| crystal | system | method | remark | ε(-1/-2) − E_VBM, a-InGaZnO4 [eV] |
|---|---|---|---|---|
| model 2 of the a-SiO2/a-InGaZnO4 interface with a nearby oxygen vacancy | 0.4 Å into the amorphous SiO2 from interface 1 | r2SCAN | one site in one model; one charge is only metastable; the same calculation in HSE06 missed its lab check | 2.53 |